Simulation summary

According to r2SCAN ΔSCF on HSE06 geometries, an O atom (bonded to 2 Si at 1.64 to 1.65 Å with an angle of 141°; 4.1 Å from the defect's centre; 0.1 Å into the Si from the interface) at a Si dangling bond (backed by three Si) (charge 0; spin moment 1 μB; 0.7 Å into the Si from the interface) in a stack of HfSiO4/Si(001) interface (remark: atoms' shifts narrowly missed their lab check; one small model of the interface; the mean of any spin-split line) has a change in the same atom's O 1s binding energy on introducing the defect of 0.01 eV.